{"compound": "InBiS", "space_group": "C2/m", "method": "r2SCAN+D3(BJ)", "lattice parameter along the a axis [Å]": 12.46, "b-axis length [Å]": 4.084, "lattice parameter c [Å]": 7.850, "mass density [g/cm^3]": 6.541, "average nearest-neighbor distance [Å]": 2.663, "average distance between Bi and its 3 nearest neighbours [Å]": 2.965}
{"compound": "Ca2Pd3Sb", "space_group": "R-3m", "method": "DFT (r2SCAN)", "ρ_0 × λ (∥ c) [10⁻¹⁶ Ω m²]": 10.69}